compound, space group, case, method, remark, "equilibrium activation energy of diffusion as an interstitial, from its most stable site (V-rich) [eV]", "equilibrium activation energy of diffusion as an interstitial, from its most stable site (N-rich) [eV]"
divanadium nitride, "P-31m, No. 162", "dissolved Zn, chemical potentials bounded by the elemental phases or spontaneous vacancy formation, competing compounds not considered", PBEsol on r2SCAN geometries, not checked against measurements, 3.78, 5.47